Relaxed structures from a DFT study of interstitial Pd at the 90° Shockley partial in Si (Fd-3m)

They can include metastable forms and reference structures, such as a clean host or a free molecule. Learned potentials proposed many of the starting structures, and made any amorphous part.

The defect in the dipole's cell (PdSi576, charge +2), relaxed in r2SCAN:
577
Lattice="18.8602 -18.9094 0.0129 21.0645 18.9094 -0.0214 0 0 15.3992" pbc="T T T"
Si 19.638 -16.149 0.019
Si 21.831 -15.351 0.02
Si 15.068 -12.993 0.013
Si 21.734 -12.991 0.014
Si 17.29 -12.202 0.016
Si 23.922 -12.164 0.012
Si 10.553 -9.854 0.016
Si 17.259 -9.834 0.012
Si 23.896 -9.821 0.009
Si 19.485 -9.053 0.011
Si 19.518 -6.689 0.012
Si 26.125 -6.701 0.001
Si 8.262 -5.885 0.01
Si 15.07 -5.895 0.005
Si 21.745 -5.902 0.008
Si 28.338 -5.937 0.022
Si 28.375 -3.593 0.035
Si 15.167 -3.529 0.005
Si 21.855 -3.539 0.009
Si 3.684 -2.759 0.021
Si 17.44 -2.758 0.005
Si 24.09 -2.749 0.001
Si 17.739 -0.407 0.014
Si 1.085 0.396 0.031
Si 19.976 0.394 -0.004
Pd 30.141 1.314 0.02
Si 20.257 2.747 0.006
Si 33.999 2.713 0.019
Si 7.339 2.787 0.003
Si 13.744 2.891 0.017
Si 22.504 3.542 0.006
Si 36.217 3.549 0.002
Si 15.953 3.601 0.007
Si 16.017 5.937 0.01
Si 22.618 5.903 0.005
Si 29.372 5.898 0.014
Si 18.228 6.705 0.004
Si 24.861 6.679 0.006
Si 31.631 6.658 -0.002
Si 24.895 9.048 0.003
Si 11.642 9.06 -0.008
Si 18.251 9.054 0.006
Si 13.85 9.822 0.024
Si 20.459 9.846 0
Si 27.129 9.83 0.013
Si 20.425 12.205 -0.002
Si 27.106 12.206 0.001
Si 16.026 12.93 -0.009
Si 22.636 12.993 -0.004
Si 22.537 15.354 -0.006
Si 18.106 16.135 -0.009
Si 3.348 -0.399 0.082
Si 7.63 0.425 0.074
Si 29.256 3.54 0.055
Si 13.826 12.156 0.055
Si 30.595 -2.888 0.157
Si 13.348 0.609 0.263
Si 31.18 -0.707 0.761
Si 11.134 0.613 1.256
Si 33.371 -0.621 1.697
Si 11.72 -3.427 1.807
Si 10.577 2.863 1.761
Si 16.318 -16.144 1.941
Si 18.523 -15.346 1.943
Si 18.418 -12.987 1.939
Si 25.022 -12.961 1.924
Si 13.904 -12.243 1.939
Si 20.627 -12.2 1.937
Si 13.896 -9.853 1.93
Si 20.593 -9.841 1.934
Si 27.185 -9.821 1.908
Si 16.133 -9.059 1.939
Si 29.405 -9.098 1.927
Si 9.432 -9.04 1.944
Si 22.802 -9.046 1.934
Si 29.401 -6.777 1.935
Si 16.167 -6.683 1.941
Si 22.83 -6.694 1.933
Si 9.437 -6.636 1.931
Si 18.412 -5.907 1.937
Si 25.045 -5.915 1.926
Si 11.688 -5.825 1.87
Si 25.133 -3.563 1.93
Si 4.836 -3.535 1.949
Si 18.518 -3.542 1.941
Si 33.758 -2.914 1.937
Si 20.767 -2.753 1.93
Si 14.055 -2.703 1.909
Si 21.047 -0.4 1.914
Si 27.625 -0.447 1.9
Si 23.319 0.387 1.863
Si 37.712 0.405 1.917
Si 23.603 2.74 1.926
Si 4.075 2.759 1.935
Si 16.965 2.752 1.937
Si 32.749 3.416 1.947
Si 19.19 3.542 1.933
Si 25.885 3.496 1.928
Si 6.229 3.605 1.906
Si 12.712 3.725 1.921
Si 32.733 5.821 1.927
Si 19.299 5.899 1.93
Si 25.985 5.872 1.922
Si 12.734 6.033 1.932
Si 14.951 6.734 1.935
Si 21.522 6.695 1.928
Si 8.343 6.764 1.864
Si 28.266 9.038 1.94
Si 14.954 9.063 1.945
Si 21.558 9.057 1.928
Si 17.157 9.841 1.931
Si 23.783 9.845 1.926
Si 17.121 12.185 1.931
Si 23.759 12.211 1.924
Si 19.314 12.986 1.924
Si 25.983 13.007 1.927
Si 19.21 15.341 1.916
Si 21.401 16.142 1.917
Si 21.082 18.503 1.926
Si 31.6 -6.023 2.024
Si 27.347 -2.797 1.962
Si 7.061 -2.709 1.957
Si 14.528 -0.375 2.01
Si 4.48 0.411 2.001
Si 16.744 0.397 1.962
Si 28.246 6.64 1.965
Si 31.577 -3.7 2.096
Si 6.792 -0.343 2.108
Si 30.421 2.69 2.063
Si 29.827 0.281 2.392
Si 11.234 -0.345 3.462
Si 34.269 0.342 3.699
Si 9.47 3.679 3.697
Si 26.089 -9.073 3.84
Si 12.774 -9.032 3.847
Si 12.791 -6.633 3.825
Si 24.07 -2.763 3.85
Si 10.66 -2.651 3.755
Si 24.291 -0.407 3.826
Si 36.575 -0.415 3.792
Si 1.104 0.404 3.849
Si 26.51 0.359 3.779
Si 33.995 2.709 3.837
Si 13.684 2.779 3.828
Si 22.511 3.539 3.849
Si 36.217 3.535 3.841
Si 22.629 5.905 3.848
Si 9.448 6.004 3.767
Si 24.875 6.686 3.844
Si 24.912 9.063 3.847
Si 20.417 12.195 3.849
Si 27.149 12.255 3.848
Si 22.626 12.984 3.847
Si 22.52 15.343 3.842
Si 18.112 16.144 3.841
Si 19.643 -16.146 3.869
Si 21.834 -15.346 3.87
Si 15.064 -13.007 3.859
Si 21.73 -12.992 3.863
Si 17.287 -12.213 3.862
Si 23.926 -12.197 3.858
Si 10.545 -9.87 3.864
Si 23.887 -9.852 3.856
Si 17.26 -9.846 3.859
Si 19.484 -9.062 3.858
Si 19.518 -6.699 3.857
Si 26.09 -6.744 3.851
Si 28.307 -6.043 3.856
Si 15.052 -5.872 3.864
Si 21.741 -5.907 3.856
Si 8.325 -5.805 3.864
Si 28.325 -3.736 3.869
Si 34.821 -3.621 3.888
Si 15.126 -3.495 3.87
Si 21.845 -3.55 3.853
Si 8.313 -3.39 3.855
Si 3.66 -2.767 3.865
Si 17.418 -2.746 3.866
Si 3.335 -0.407 3.871
Si 17.72 -0.395 3.922
Si 13.429 0.422 3.903
Si 19.989 0.393 3.87
Si 20.265 2.747 3.858
Si 26.971 2.689 3.875
Si 7.295 2.89 3.857
Si 15.9 3.549 3.857
Si 29.354 5.815 3.912
Si 15.994 5.902 3.859
Si 31.605 6.636 3.857
Si 18.209 6.683 3.853
Si 11.643 6.768 3.853
Si 18.241 9.035 3.852
Si 11.638 9.088 3.86
Si 13.859 9.807 3.88
Si 20.449 9.835 3.852
Si 27.15 9.864 3.856
Si 13.844 12.129 3.913
Si 16.026 12.946 3.867
Si 30.461 -2.877 4.029
Si 29.304 3.409 3.985
Si 7.703 0.6 4.122
Si 29.892 -0.64 4.598
Si 9.907 0.603 5.123
Si 27.67 -0.621 5.543
Si 10.446 2.847 5.629
Si 11.71 -3.437 5.739
Si 33.418 -0.435 5.721
Si 37.703 0.396 5.71
Si 8.357 6.745 5.716
Si 21.105 18.51 5.747
Si 16.301 -16.154 5.79
Si 18.511 -15.358 5.794
Si 18.409 -12.997 5.79
Si 25.021 -12.946 5.797
Si 13.937 -12.208 5.783
Si 20.62 -12.211 5.789
Si 20.583 -9.852 5.787
Si 13.911 -9.831 5.77
Si 27.192 -9.831 5.761
Si 22.791 -9.064 5.78
Si 29.4 -9.07 5.795
Si 9.429 -9.047 5.79
Si 16.146 -9.05 5.781
Si 16.177 -6.682 5.779
Si 22.812 -6.716 5.783
Si 29.396 -6.748 5.803
Si 9.435 -6.646 5.786
Si 31.604 -6.01 5.843
Si 18.42 -5.909 5.781
Si 25.022 -5.949 5.776
Si 11.681 -5.833 5.763
Si 25.08 -3.614 5.781
Si 4.82 -3.55 5.781
Si 18.528 -3.548 5.78
Si 27.288 -2.905 5.773
Si 20.776 -2.754 5.779
Si 33.704 -2.799 5.785
Si 7.032 -2.71 5.771
Si 14.016 -2.699 5.818
Si 21.056 -0.402 5.789
Si 4.321 0.406 5.823
Si 16.585 0.402 5.846
Si 23.29 0.402 5.768
Si 16.95 2.746 5.786
Si 4.079 2.771 5.783
Si 23.594 2.752 5.78
Si 19.183 3.534 5.778
Si 25.867 3.526 5.779
Si 32.855 3.506 5.787
Si 6.239 3.626 5.801
Si 12.658 3.579 5.755
Si 12.703 5.924 5.764
Si 19.297 5.895 5.778
Si 25.973 5.894 5.777
Si 32.78 5.881 5.776
Si 14.917 6.687 5.785
Si 21.523 6.686 5.773
Si 28.228 6.666 5.804
Si 14.94 9.026 5.8
Si 21.558 9.049 5.774
Si 28.259 9.051 5.785
Si 17.148 9.809 5.778
Si 23.783 9.834 5.773
Si 17.125 12.152 5.777
Si 23.754 12.201 5.769
Si 19.311 12.984 5.773
Si 25.975 12.995 5.77
Si 19.217 15.345 5.767
Si 21.409 16.145 5.768
Si 31.578 -3.688 5.896
Si 6.528 -0.376 5.884
Si 14.264 -0.338 5.948
Si 30.629 2.673 5.886
Si 31.24 0.371 6.192
Si 9.813 -0.377 7.31
Si 26.741 0.334 7.537
Si 10.411 -2.683 7.597
Si 24.431 -0.409 7.638
Si 34.515 0.367 7.612
Si 9.465 3.671 7.588
Si 9.44 5.994 7.643
Si 19.643 -16.149 7.718
Si 21.834 -15.35 7.72
Si 15.066 -12.997 7.714
Si 21.736 -12.99 7.714
Si 17.289 -12.204 7.716
Si 23.923 -12.164 7.712
Si 10.548 -9.865 7.716
Si 17.258 -9.837 7.712
Si 23.897 -9.82 7.709
Si 12.782 -9.054 7.697
Si 19.483 -9.055 7.711
Si 26.106 -9.041 7.686
Si 12.813 -6.668 7.675
Si 19.515 -6.692 7.712
Si 26.126 -6.7 7.701
Si 8.262 -5.884 7.709
Si 15.067 -5.899 7.705
Si 21.742 -5.904 7.708
Si 28.34 -5.935 7.722
Si 28.382 -3.59 7.731
Si 34.808 -3.635 7.686
Si 8.187 -3.511 7.699
Si 15.166 -3.532 7.705
Si 21.847 -3.543 7.71
Si 3.685 -2.758 7.72
Si 17.438 -2.759 7.705
Si 24.079 -2.755 7.701
Si 17.736 -0.409 7.714
Si 36.726 -0.411 7.665
Si 1.09 0.397 7.729
Si 19.973 0.394 7.696
Si 20.257 2.746 7.706
Si 27.016 2.694 7.665
Si 34.01 2.703 7.716
Si 7.339 2.787 7.702
Si 13.743 2.89 7.717
Si 29.326 3.434 7.736
Si 22.505 3.541 7.704
Si 36.223 3.546 7.704
Si 15.951 3.6 7.708
Si 29.358 5.831 7.715
Si 16.017 5.936 7.711
Si 22.619 5.903 7.703
Si 31.606 6.642 7.698
Si 11.646 6.735 7.684
Si 18.228 6.704 7.704
Si 24.862 6.678 7.704
Si 24.895 9.047 7.702
Si 11.643 9.058 7.691
Si 18.252 9.052 7.706
Si 13.852 9.815 7.723
Si 20.459 9.846 7.699
Si 27.128 9.832 7.71
Si 20.427 12.204 7.697
Si 27.105 12.207 7.699
Si 16.024 12.937 7.69
Si 22.636 12.993 7.696
Si 22.539 15.354 7.693
Si 18.108 16.132 7.689
Si 3.351 -0.399 7.781
Si 7.63 0.425 7.773
Si 13.83 12.147 7.754
Si 30.598 -2.859 7.851
Si 13.349 0.608 7.963
Si 31.146 -0.616 8.361
Si 11.134 0.613 8.955
Si 33.345 -0.61 9.379
Si 11.72 -3.426 9.506
Si 10.576 2.863 9.461
Si 16.327 -16.145 9.638
Si 18.529 -15.346 9.642
Si 18.42 -12.987 9.638
Si 25.022 -12.961 9.623
Si 13.893 -12.255 9.637
Si 20.629 -12.2 9.636
Si 13.89 -9.862 9.629
Si 20.594 -9.841 9.633
Si 27.185 -9.822 9.608
Si 16.129 -9.064 9.638
Si 29.405 -9.099 9.626
Si 9.431 -9.04 9.641
Si 22.803 -9.044 9.634
Si 29.399 -6.78 9.632
Si 16.164 -6.687 9.641
Si 22.831 -6.692 9.632
Si 9.437 -6.636 9.63
Si 18.409 -5.91 9.637
Si 25.046 -5.912 9.625
Si 11.687 -5.825 9.569
Si 25.135 -3.558 9.627
Si 4.836 -3.535 9.649
Si 18.515 -3.544 9.642
Si 33.751 -2.902 9.63
Si 20.765 -2.754 9.632
Si 14.055 -2.703 9.609
Si 21.041 -0.4 9.616
Si 27.586 -0.43 9.566
Si 23.309 0.389 9.567
Si 37.719 0.404 9.611
Si 23.615 2.741 9.617
Si 4.076 2.759 9.635
Si 16.965 2.752 9.637
Si 32.728 3.383 9.632
Si 19.189 3.541 9.632
Si 25.905 3.493 9.612
Si 6.23 3.605 9.606
Si 12.711 3.725 9.621
Si 32.718 5.799 9.62
Si 19.299 5.898 9.63
Si 25.987 5.871 9.619
Si 12.734 6.033 9.632
Si 28.246 6.641 9.648
Si 14.951 6.732 9.635
Si 21.522 6.694 9.627
Si 8.343 6.764 9.564
Si 28.266 9.037 9.632
Si 14.955 9.061 9.646
Si 21.559 9.057 9.627
Si 17.157 9.841 9.629
Si 23.783 9.845 9.625
Si 17.121 12.186 9.626
Si 23.759 12.211 9.624
Si 19.315 12.985 9.622
Si 25.982 13.008 9.625
Si 19.213 15.338 9.614
Si 21.402 16.141 9.616
Si 21.087 18.502 9.624
Si 31.597 -6.025 9.714
Si 27.35 -2.789 9.654
Si 7.061 -2.709 9.656
Si 14.528 -0.375 9.711
Si 4.481 0.411 9.701
Si 16.745 0.396 9.663
Si 30.373 2.647 9.716
Si 31.578 -3.703 9.775
Si 6.792 -0.343 9.808
Si 29.779 0.34 9.967
Si 11.233 -0.344 11.162
Si 34.278 0.338 11.383
Si 9.47 3.679 11.397
Si 26.087 -9.073 11.539
Si 12.775 -9.031 11.545
Si 12.792 -6.632 11.524
Si 24.074 -2.759 11.549
Si 10.66 -2.651 11.454
Si 24.295 -0.403 11.524
Si 36.582 -0.417 11.481
Si 1.104 0.403 11.549
Si 26.513 0.368 11.475
Si 33.996 2.705 11.525
Si 13.684 2.779 11.528
Si 22.515 3.539 11.542
Si 36.217 3.534 11.53
Si 22.63 5.905 11.547
Si 9.449 6.004 11.466
Si 24.875 6.686 11.541
Si 24.912 9.063 11.544
Si 27.149 9.866 11.549
Si 20.417 12.195 11.549
Si 27.148 12.256 11.545
Si 22.626 12.983 11.546
Si 22.52 15.342 11.542
Si 18.114 16.143 11.537
Si 19.644 -16.146 11.569
Si 21.834 -15.346 11.571
Si 15.064 -13.008 11.555
Si 21.73 -12.992 11.562
Si 17.287 -12.213 11.56
Si 23.925 -12.198 11.558
Si 10.547 -9.869 11.561
Si 23.886 -9.852 11.556
Si 17.26 -9.846 11.558
Si 19.485 -9.061 11.557
Si 19.519 -6.698 11.557
Si 26.088 -6.745 11.55
Si 28.304 -6.046 11.552
Si 15.052 -5.872 11.563
Si 21.743 -5.906 11.556
Si 8.325 -5.804 11.563
Si 28.323 -3.739 11.561
Si 34.822 -3.622 11.577
Si 15.126 -3.494 11.57
Si 21.848 -3.548 11.553
Si 8.313 -3.39 11.554
Si 3.66 -2.768 11.564
Si 17.418 -2.746 11.567
Si 3.335 -0.407 11.571
Si 17.722 -0.395 11.624
Si 13.429 0.422 11.603
Si 19.992 0.393 11.575
Si 20.268 2.747 11.554
Si 26.97 2.701 11.574
Si 7.295 2.89 11.557
Si 29.293 3.446 11.642
Si 15.9 3.549 11.557
Si 29.35 5.838 11.599
Si 15.994 5.902 11.56
Si 31.607 6.637 11.551
Si 18.209 6.683 11.552
Si 11.643 6.769 11.553
Si 18.241 9.035 11.551
Si 11.637 9.089 11.559
Si 13.858 9.81 11.577
Si 20.449 9.835 11.552
Si 13.842 12.133 11.607
Si 16.025 12.946 11.561
Si 30.465 -2.892 11.699
Si 7.703 0.6 11.823
Si 29.892 -0.642 12.134
Si 9.906 0.603 12.824
Si 27.71 -0.609 13.219
Si 10.446 2.847 13.329
Si 11.71 -3.436 13.439
Si 33.471 -0.458 13.421
Si 37.7 0.397 13.407
Si 8.357 6.745 13.415
Si 21.103 18.51 13.446
Si 16.295 -16.153 13.486
Si 18.507 -15.358 13.492
Si 18.409 -12.996 13.489
Si 25.021 -12.946 13.496
Si 13.944 -12.199 13.48
Si 20.619 -12.21 13.488
Si 20.584 -9.851 13.486
Si 13.916 -9.824 13.469
Si 27.192 -9.83 13.46
Si 22.793 -9.061 13.48
Si 29.4 -9.068 13.494
Si 9.431 -9.045 13.487
Si 16.15 -9.046 13.481
Si 16.18 -6.678 13.478
Si 22.815 -6.712 13.482
Si 29.396 -6.745 13.5
Si 9.436 -6.645 13.484
Si 31.604 -6.002 13.538
Si 18.423 -5.906 13.481
Si 25.026 -5.943 13.476
Si 11.682 -5.832 13.462
Si 4.82 -3.551 13.481
Si 25.092 -3.605 13.478
Si 18.531 -3.546 13.48
Si 27.303 -2.892 13.469
Si 20.78 -2.753 13.48
Si 33.715 -2.819 13.484
Si 7.032 -2.71 13.471
Si 14.017 -2.698 13.518
Si 21.067 -0.402 13.492
Si 4.32 0.406 13.523
Si 16.586 0.403 13.546
Si 23.307 0.4 13.475
Si 16.953 2.746 13.484
Si 30.648 2.725 13.481
Si 4.078 2.771 13.484
Si 23.588 2.754 13.477
Si 19.186 3.535 13.476
Si 25.853 3.533 13.474
Si 32.87 3.517 13.473
Si 6.238 3.627 13.501
Si 12.658 3.58 13.455
Si 12.703 5.925 13.464
Si 19.297 5.896 13.477
Si 25.97 5.899 13.477
Si 32.792 5.89 13.469
Si 14.917 6.69 13.485
Si 21.524 6.686 13.473
Si 28.223 6.68 13.493
Si 14.938 9.031 13.499
Si 21.558 9.049 13.474
Si 28.257 9.062 13.481
Si 17.148 9.81 13.477
Si 23.783 9.833 13.472
Si 17.124 12.153 13.474
Si 23.754 12.2 13.469
Si 19.31 12.985 13.472
Si 25.976 12.993 13.47
Si 19.215 15.345 13.467
Si 21.407 16.145 13.468
Si 31.575 -3.678 13.585
Si 6.528 -0.376 13.584
Si 14.264 -0.337 13.648
Si 31.304 0.363 13.636
Si 9.813 -0.377 15.01
Si 26.804 0.344 15.249
Si 10.411 -2.684 15.297
Si 24.469 -0.405 15.342
Si 34.513 0.377 15.326
Si 9.466 3.672 15.288
Si 9.44 5.995 15.342
Si 12.788 -9.046 15.396
Si 26.105 -9.042 15.386
Si 12.815 -6.663 15.374
Si 34.812 -3.646 15.39
Si 8.187 -3.511 15.398
Si 36.724 -0.406 15.365
Si 26.984 2.724 15.376
Si 11.646 6.737 15.383
